First-principles data

1. monoclinic BiAl2Se5 [P2_1/c]: r2SCAN+rVV10 density ρ 4.84 g/cm3, formation energy with respect to competing phases 17 meV atom⁻¹, cohesive energy of the solid 3.69 eV atom⁻¹
2. PdTiS2 [P-1]: r2SCAN+rVV10 density ρ 5.39 g/cm3, formation energy with respect to competing phases 34 meV atom⁻¹, cohesive energy of the solid 5.02 eV atom⁻¹, Fermi-level density of states 0.37 per eV per atom
3. WReCo2 [Amm2]: r2SCAN density ρ 15.28 g/cm3, formation energy with respect to competing phases 294 meV atom⁻¹, cohesive energy of the solid 5.95 eV atom⁻¹, Fermi-level density of states 0.78 per eV per atom
4. TiIr<sub>3</sub> [R-3m]: r2SCAN density ρ 17.87 g/cm3, cohesive energy of the solid 6.78 eV atom⁻¹, Fermi-level density of states 1.105 per eV per atom
5. RbFeSe<sub>2</sub> [C2/c]: r2SCAN density ρ 4.17 g/cm3, formation energy with respect to competing phases 55 meV atom⁻¹, cohesive energy of the solid 3.51 eV atom⁻¹
6. CaPd<sub>2</sub>O<sub>2</sub>(SeO<sub>4</sub>) [P-1]: r2SCAN density ρ 5.00 g/cm3, formation energy with respect to competing phases 61 meV atom⁻¹, cohesive energy of the solid 4.25 eV atom⁻¹
7. Cu<sub>2</sub>SiO<sub>5</sub> [P-1]: r2SCAN density ρ 3.86 g/cm3, formation energy with respect to competing phases 47 meV atom⁻¹, cohesive energy of the solid 4.81 eV atom⁻¹
8. BeGeN<sub>2</sub> [I-42d]: r2SCAN density ρ 4.95 g/cm3, cohesive energy of the solid 5.07 eV atom⁻¹
9. Cu<sub>2</sub>Se<sub>3</sub> [Cmc2<sub>1</sub>]: r2SCAN+rVV10 density ρ 6.09 g/cm3, formation energy with respect to competing phases 18 meV atom⁻¹, cohesive energy of the solid 3.42 eV atom⁻¹, Fermi-level density of states 0.50 per eV per atom
10. Li<sub>3</sub>SrGaSe<sub>4</sub> [Pnma]: r2SCAN density ρ 3.70 g/cm3, cohesive energy of the solid 3.61 eV atom⁻¹
11. MnFe<sub>4</sub>Ga<sub>3</sub> [I4/mmm]: r2SCAN density ρ 7.84 g/cm3, formation energy with respect to competing phases 78 meV atom⁻¹, cohesive energy of the solid 3.88 eV atom⁻¹, Fermi-level density of states 0.55 per eV per atom
12. CuCrVSe<sub>4</sub> [Imma]: r2SCAN+rVV10 density ρ 5.80 g/cm3, formation energy with respect to competing phases 17 meV atom⁻¹, cohesive energy of the solid 4.12 eV atom⁻¹, Fermi-level density of states 0.35 per eV per atom
13. Sr5Sn2Ge [Pbcm]: r2SCAN density ρ 4.28 g/cm3, formation energy with respect to competing phases 6 meV atom⁻¹, cohesive energy of the solid 3.16 eV atom⁻¹, Fermi-level density of states 0.13 per eV per atom
14. Cu2HgSiTe2S2 [C2]: r2SCAN density ρ 6.02 g/cm3, formation energy with respect to competing phases 77 meV atom⁻¹, cohesive energy of the solid 3.20 eV atom⁻¹
15. Ru<sub>2</sub>WReO<sub>8</sub> [Pnn2]: r2SCAN density ρ 9.28 g/cm3, formation energy with respect to competing phases 56 meV atom⁻¹, cohesive energy of the solid 5.84 eV atom⁻¹, Fermi-level density of states 0.09 per eV per atom
16. Cr<sub>6</sub>Ru [Fmmm]: r2SCAN density ρ 7.41 g/cm3, formation energy with respect to competing phases 82 meV atom⁻¹, cohesive energy of the solid 3.81 eV atom⁻¹, Fermi-level density of states 0.40 per eV per atom